compound; space group; method; remark; result
rhombohedral YScO3; R-3c; r²SCAN; -; directional harmonic mean hole mass ⟨1/m_h*⟩⁻¹ 0.793 mₑ
orthorhombic Ba2NbSnO6; Pmm2; MACE-MPA-0 (machine-learned potential); doubtful; E_form -2.62 eV/atom